Relaxed structures from a DFT study of interstitial Si near the interface of SiO2 on Si3N4

They can include metastable forms and reference structures, such as a clean host or a free molecule. Learned potentials proposed many of the starting structures, and made any amorphous part.

A periodic cell (H11N81O75Si98, charge -2), relaxed in HSE06:
265
Lattice="11.3 0 0 0 11.3 0 0.0291 0.0511 25.4063" pbc="T T T"
O 6.3 10.081 0.097
Si 6.868 8.565 0.223
N 1.774 6.44 0.338
Si 3.224 9.662 0.298
O 10.501 10.544 0.318
O 8.997 5.891 0.365
N 10.71 7.834 0.425
Si 9.649 2.21 0.692
O 4.997 5.866 0.774
N 4.2 8.302 0.787
O 11.1 2.915 0.905
N 1.687 9.215 0.884
Si 1.166 1.99 1.057
Si 6.133 4.754 1.095
N 3.792 11.075 1.055
N 8.323 3.062 1.284
Si 3.48 3.819 1.344
Si 5.526 10.858 1.253
Si 10.009 6.591 1.427
N 6.29 0.992 1.56
O 2.561 2.52 1.665
N 5.096 3.467 1.689
N 9.277 0.83 1.812
N 6.645 7.894 1.794
Si 10.639 11.088 1.884
N 11.2 5.485 2.002
Si 1.52 6.113 1.974
Si 7.785 1.556 2.056
N 0.683 0.849 2.194
N 2.715 4.968 2.325
N 7.121 5.244 2.433
Si 5.051 8.344 2.351
Si 1.331 9.13 2.602
Si 5.521 2.1 2.68
Si 8.044 3.849 2.802
N 11.006 9.725 2.842
N 5.233 9.982 2.751
N 9.165 7.094 2.903
Si 3.777 10.929 2.852
Si 7.415 6.891 2.966
H 10.286 9.025 2.974
N 1.523 7.483 3.1
N 7.076 2.493 3.378
N 4.343 1.143 3.53
Si 10.989 4.611 3.478
H 3.691 6.777 3.454
N 2.408 10.129 3.516
N 0.884 3.412 3.716
N 9.483 3.85 3.743
N 4.425 7.436 3.665
Si 0.706 1.684 3.809
Si 2.419 4.226 3.842
H 9.742 1.916 4.132
N 10.459 1.267 4.42
N 11.194 5.995 4.636
Si 9.697 6.739 4.561
N 6.845 7.395 4.558
N 3.622 3.451 4.672
N 1.973 1.122 4.823
Si 1.439 6.827 4.777
Si 3.551 1.818 4.929
N 2.456 5.533 4.864
N 8.482 5.59 5.144
Si 1.92 10.711 5.108
H 7.382 2.493 5.233
Si 5.259 7.183 5.156
Si 9.029 4.03 5.467
N 0.336 10.438 5.665
Si 10.278 0.338 5.792
N 9.279 7.842 5.831
Si 7.805 6.895 5.918
N 8.049 2.734 5.967
N 4.946 5.666 5.958
Si 3.474 4.723 6.084
N 1.9 7.713 6.205
N 3.123 10.182 6.25
H 10.955 4.909 6.295
N 8.903 10.746 6.314
N 4.189 1.561 6.503
N 5.086 8.28 6.542
H 5.586 10.686 6.492
N 10.255 4.241 6.589
Si 3.385 8.549 6.792
Si 9.282 9.145 6.904
Si 4.326 11.224 7
N 10.761 0.885 7.31
N 2.27 5.208 7.438
Si 5.831 5.309 7.403
N 7.04 6.608 7.397
Si 0.374 10.667 7.37
Si 4.378 3.041 7.471
Si 7.448 2.526 7.585
N 6.092 3.592 7.655
N 7.695 9.202 7.749
Si 1.866 6.81 7.754
Si 7.94 10.945 7.82
Si 6.34 8.168 7.855
N 10.763 9.329 7.946
N 6.785 0.947 8.006
N 1.666 0.221 8.109
Si 10.312 3.79 8.199
N 0.646 3.166 8.273
N 3.189 7.751 8.336
Si 0.585 1.511 8.398
N 8.978 2.729 8.456
Si 2.03 4.061 8.669
N 4.237 11.059 8.735
N 4.951 5.607 8.828
N 3.367 3.041 8.912
N 0.611 7.026 8.953
N 8.889 11.172 9.233
Si 0.256 8.667 9.293
Si 5.641 0.602 9.408
Si 4.32 7.052 9.438
Si 2.624 11.049 9.432
Si 9.473 1.464 9.515
H 5.215 4.944 9.543
N 10.227 4.909 9.502
N 5.643 8.194 9.486
N 11.136 1.246 9.931
N 1.708 9.611 9.866
H 9.354 4.886 10.006
N 1.666 4.847 10.174
Si 0.232 5.79 10.152
N 6.511 10.709 10.31
N 5.253 1.825 10.402
Si 3.696 2.308 10.482
N 2.429 1.028 10.663
Si 8.057 11.317 10.734
N 8.537 1.695 10.914
N 10.896 8.758 10.881
Si 5.925 9.217 10.85
N 3.829 6.501 11.015
H 8.758 7.151 10.985
Si 0.768 0.908 11.31
Si 2.85 5.055 11.36
Si 1.172 9.265 11.451
Si 9.937 7.621 11.726
N 3.511 3.531 11.778
N 11.115 6.319 11.79
N 4.51 9.144 11.922
O 7.088 8.93 12.003
Si 3.745 7.63 12.293
N 0.931 10.713 12.269
Si 9.262 1.449 12.424
N 2.024 8.064 12.415
N 8.661 11.035 12.376
N 11.031 1.728 12.491
O 2.155 5.485 12.782
Si 1.081 6.677 12.898
O 5.578 4.586 13.038
Si 7.414 10.149 13.087
N 5.993 11.147 13.183
Si 4.31 3.552 13.31
N 9.545 8.227 13.292
Si 4.588 10.178 13.323
H 10.129 9.024 13.523
O 3.234 11.016 13.554
N 4.596 6.955 13.733
O 4.766 2.086 13.771
O 7.362 6.801 13.842
Si 1.666 10.738 13.78
Si 8.532 3.073 13.933
Si 5.978 5.903 13.901
Si 0.178 1.907 14.089
Si 6.001 1.193 14.245
O 7.244 2.171 14.424
O 1.008 3.229 14.435
O 0.698 6.926 14.473
Si 8.321 7.991 14.464
O 1.04 0.655 14.619
O 3.45 3.961 14.697
O 1.347 9.467 14.708
N 7.514 9.511 14.708
N 4.781 9.415 14.889
O 10.153 1.933 15.089
Si 4.417 7.807 15.213
O 6.244 5.167 15.333
Si 1.417 8.034 15.421
Si 2.176 3.427 15.542
O 5.942 0.421 15.689
Si 6.143 10.091 15.687
O 2.924 7.583 15.76
O 9.008 7.745 15.916
O 2.395 1.989 16.334
O 5.472 7.318 16.373
O 1.52 4.494 16.615
Si 10.2 1.927 16.721
Si 6.275 5.95 16.728
O 10.424 5.845 16.861
O 0.767 8.244 16.886
O 8.737 1.472 17.158
Si 9.208 6.835 17.222
O 0.076 0.983 17.258
O 10.495 3.378 17.295
O 6.085 9.799 17.308
Si 1.683 0.916 17.372
Si 0.105 4.695 17.405
O 7.736 6.154 17.408
O 1.946 10.586 17.459
O 5.44 5.028 17.719
Si 1.201 9.26 18.078
O 4.676 2.707 18.39
Si 7.951 1.703 18.541
O 7.256 3.165 18.589
O 9.604 7.572 18.627
Si 5.809 10.677 18.642
O 6.835 0.596 18.685
Si 5.786 3.837 18.725
O 11.093 9.723 18.746
O 4.368 0.092 18.822
O 2.249 1.506 18.776
O 0.36 4.984 18.955
Si 3.815 1.576 19.161
O 2.085 8.397 19.169
Si 9.963 8.869 19.536
O 9.02 1.446 19.716
O 8.557 9.611 19.796
O 6.022 9.79 19.991
O 5.727 4.581 20.153
O 3.827 6.544 20.179
Si 2.49 7.447 20.442
Si 0.685 4.931 20.521
O 3.909 2.083 20.688
O 1.817 3.789 20.705
O 1.296 6.408 20.858
Si 7.368 9.815 20.891
Si 4.831 5.587 21.048
O 10.594 8.727 21.037
Si 8.958 0.954 21.256
O 10.639 4.528 21.367
Si 3.109 3.226 21.5
O 7.653 11.298 21.536
O 10.234 11.333 21.609
O 2.849 8.408 21.703
O 3.974 4.528 21.928
O 5.8 6.504 21.932
O 8.96 2.373 22.038
O 7.3 8.657 22.018
Si 10.835 9.926 22.135
O 1.115 10.224 22.351
Si 10.036 3.503 22.507
O 2.648 2.444 22.805
Si 6.818 7.341 22.865
O 11.284 2.629 23.011
Si 2.172 9.157 22.959
O 8.085 6.404 23.258
O 10.132 9.431 23.49
Si 1.405 2.905 23.697
O 9.324 4.267 23.737
O 1.439 4.583 23.741
O 1.251 8.113 23.787
O 3.663 6.491 23.997
O 3.213 9.767 24.045
N 6.11 7.718 24.369
Si 8.327 5.32 24.46
Si 2.52 5.467 24.594
H 9.543 1.774 24.727
O 1.52 1.836 24.902
O 6.92 4.721 25.024
Si 4.704 7.104 25.12
Si 9.956 9.23 25.085
O 3.325 4.199 25.191
O 8.433 8.84 25.3
Si 1.064 7.958 25.388

A periodic cell (H11N81O75Si97), relaxed in r2SCAN:
264
Lattice="11.3 0 0 0 11.3 0 0.0291 0.0511 25.4063" pbc="T T T"
Si 1.032 7.954 0
O 6.288 10.139 0.124
Si 6.849 8.613 0.221
O 8.994 5.924 0.339
Si 3.216 9.727 0.305
O 10.49 10.59 0.336
N 1.796 6.495 0.369
N 10.711 7.877 0.458
Si 9.632 2.259 0.692
O 4.99 5.919 0.784
N 4.184 8.361 0.813
O 11.092 2.946 0.911
N 1.673 9.286 0.885
Si 1.168 2.025 1.037
Si 6.129 4.801 1.082
N 3.779 11.149 1.082
N 8.307 3.107 1.301
Si 3.476 3.843 1.339
Si 5.514 10.918 1.278
Si 10.002 6.612 1.411
N 6.277 1.043 1.622
O 2.56 2.547 1.681
N 5.09 3.517 1.724
N 9.272 0.881 1.842
N 6.62 7.96 1.815
Si 10.627 11.137 1.896
N 11.202 5.506 2.007
Si 1.524 6.141 1.985
Si 7.782 1.604 2.09
N 0.684 0.898 2.213
N 2.721 4.975 2.359
N 7.113 5.288 2.431
Si 5.029 8.417 2.374
Si 1.31 9.205 2.59
Si 5.525 2.164 2.731
Si 8.04 3.9 2.816
N 5.209 10.058 2.795
Si 7.396 6.933 2.947
N 9.15 7.109 2.899
N 10.989 9.785 2.873
Si 3.762 11.028 2.889
H 10.277 9.067 2.961
N 1.477 7.553 3.087
N 7.079 2.554 3.428
Si 10.983 4.619 3.468
H 3.636 6.883 3.485
N 2.39 10.195 3.526
N 4.316 1.274 3.641
N 4.408 7.495 3.698
Si 0.722 1.704 3.841
N 0.886 3.436 3.756
N 9.495 3.846 3.751
Si 2.39 4.254 3.876
H 9.738 1.854 4.131
N 10.488 1.282 4.487
Si 9.666 6.73 4.54
N 6.839 7.388 4.576
N 11.168 6.003 4.651
Si 1.348 6.931 4.738
N 2.425 5.681 4.758
N 1.977 1.157 4.916
N 3.446 3.537 5.017
Si 3.545 1.873 5.125
N 8.455 5.558 5.134
Si 1.912 10.734 5.121
Si 5.26 7.218 5.166
H 7.44 2.415 5.29
Si 9.038 4.016 5.476
N 0.355 10.432 5.718
Si 10.31 0.335 5.846
N 9.273 7.809 5.842
Si 7.802 6.861 5.923
N 8.114 2.686 6.015
Si 3.328 5.006 5.986
N 4.897 5.67 6.023
N 1.853 7.727 6.214
N 3.111 10.171 6.247
H 10.856 4.988 6.412
H 5.611 10.703 6.397
N 8.949 10.71 6.362
N 5.093 8.288 6.562
N 4.217 1.549 6.702
N 10.178 4.281 6.676
Si 3.374 8.545 6.785
Si 9.31 9.095 6.919
Si 4.345 11.141 6.974
N 10.764 0.851 7.393
N 2.3 5.199 7.403
Si 5.843 5.278 7.429
N 7.037 6.579 7.403
Si 0.391 10.646 7.428
Si 7.531 2.471 7.623
N 6.125 3.551 7.667
Si 1.825 6.826 7.755
N 7.752 9.175 7.836
Si 6.366 8.158 7.88
Si 8.079 10.911 7.894
N 6.866 0.855 7.982
N 10.768 9.292 7.975
Si 4.722 2.574 8.099
N 1.666 0.218 8.203
N 0.621 3.155 8.252
Si 10.276 3.769 8.267
N 3.166 7.738 8.313
Si 0.558 1.501 8.489
N 8.971 2.68 8.618
Si 1.974 4.068 8.647
N 4.284 10.839 8.703
N 4.938 5.567 8.825
N 3.32 3.129 8.915
N 0.588 6.965 8.973
Si 5.721 0.377 9.279
Si 0.205 8.611 9.342
Si 4.298 7.033 9.396
N 8.927 11.223 9.385
N 5.629 8.162 9.473
Si 2.663 10.934 9.45
N 10.202 4.865 9.576
H 5.264 5.004 9.601
N 5.179 1.892 9.714
Si 9.486 1.515 9.815
N 1.659 9.562 9.904
N 11.194 1.379 10.119
H 9.339 4.845 10.1
N 1.647 4.786 10.185
Si 0.21 5.741 10.211
Si 3.678 2.337 10.441
N 6.499 10.68 10.393
N 2.607 0.965 10.67
N 3.742 6.497 10.924
N 10.802 8.711 10.924
Si 5.853 9.15 10.867
Si 8.081 11.217 10.87
H 8.704 7.064 11.058
N 8.544 1.621 11.233
Si 2.869 5.033 11.348
Si 0.981 1.011 11.423
Si 1.06 9.274 11.484
N 3.716 3.547 11.742
N 11.078 6.259 11.829
Si 9.87 7.537 11.813
N 4.374 9.159 11.816
O 6.975 8.712 11.996
Si 3.599 7.656 12.162
N 0.894 10.757 12.27
N 1.912 8.044 12.377
N 8.55 10.812 12.496
O 2.13 5.426 12.754
Si 8.711 1.241 12.881
Si 1.053 6.628 12.921
N 5.93 10.899 13.143
Si 7.326 9.847 13.151
Si 4.486 10.049 13.329
Si 4.424 3.506 13.375
N 9.447 8.071 13.417
O 5.622 4.601 13.516
N 4.36 6.988 13.531
Si 0.45 1.967 13.555
O 4.937 2.01 13.629
O 3.209 10.997 13.565
H 10.028 8.861 13.691
O 7.491 1.684 13.836
N 10.045 1.848 13.78
Si 1.628 10.768 13.807
O 7.269 6.646 13.963
Si 6.078 0.993 14.095
Si 5.749 6.099 14.116
O 1.022 3.282 14.303
O 1.022 0.76 14.52
O 0.666 6.924 14.478
Si 8.249 7.764 14.647
O 3.493 3.785 14.677
O 1.309 9.466 14.666
N 7.429 9.297 14.791
N 4.686 9.277 14.898
Si 4.232 7.65 15.111
O 9.797 1.431 15.167
O 8.331 4.267 15.192
Si 2.156 3.4 15.473
Si 1.329 8.058 15.452
O 6.001 0.329 15.592
O 5.348 6.577 15.678
Si 6.054 9.968 15.689
O 2.81 7.547 15.846
O 8.822 7.441 16.134
O 2.234 2.011 16.336
O 10.758 3.644 16.516
O 1.804 4.602 16.523
Si 10.123 2.199 16.557
Si 7.938 4.296 16.656
O 0.63 8.439 16.846
O 10.954 6.152 16.936
O 6.411 4.096 17.137
Si 0.363 4.757 17.244
O 5.917 9.698 17.297
Si 1.476 1.067 17.438
O 11.154 1.284 17.415
O 8.66 2.49 17.366
Si 9.488 6.657 17.385
O 1.732 10.752 17.436
O 8.595 5.337 17.734
Si 1.049 9.411 18.066
O 7.159 0.431 18.237
O 4.408 3.048 18.342
Si 5.876 10.776 18.519
O 4.542 0.392 18.609
Si 5.811 3.816 18.604
Si 7.93 1.753 18.683
O 2.186 1.572 18.808
O 0.362 4.564 18.839
O 9.654 7.524 18.756
O 10.944 9.826 18.76
Si 3.772 1.739 19.076
O 1.98 8.575 19.128
O 6.899 2.816 19.315
O 5.684 5.123 19.535
Si 9.931 8.881 19.603
O 9.107 1.358 19.689
O 8.505 9.573 19.853
O 6 10.02 19.957
O 3.735 6.722 20.068
Si 2.365 7.547 20.343
Si 0.681 4.887 20.391
O 3.93 2.085 20.645
O 1.175 6.439 20.554
O 1.884 3.875 20.744
Si 4.861 5.786 20.77
Si 7.317 9.912 20.901
O 10.63 8.776 21.077
Si 8.989 0.991 21.27
O 10.649 4.558 21.29
Si 3.223 3.303 21.441
O 7.647 0.092 21.529
O 4.219 4.564 21.629
O 10.24 0.075 21.679
O 2.713 8.414 21.678
O 5.802 6.625 21.779
O 8.992 2.435 21.993
O 7.207 8.789 22.06
Si 10.838 9.968 22.184
O 1.105 10.298 22.441
Si 10.071 3.563 22.461
O 2.788 2.634 22.829
Si 6.765 7.41 22.823
O 0.04 2.7 22.964
Si 2.15 9.185 22.971
O 8.03 6.46 23.226
O 10.107 9.445 23.518
Si 1.46 2.994 23.655
O 9.341 4.335 23.692
O 1.433 4.677 23.734
O 1.239 8.132 23.808
O 3.662 6.542 23.991
O 3.222 9.778 24.051
Si 8.318 5.37 24.414
N 6.085 7.769 24.364
Si 2.517 5.532 24.596
H 9.521 1.82 24.728
O 1.548 1.923 24.878
O 6.917 4.761 25.014
Si 4.689 7.16 25.127
Si 9.942 9.267 25.11
O 3.318 4.255 25.199
O 8.424 8.87 25.35
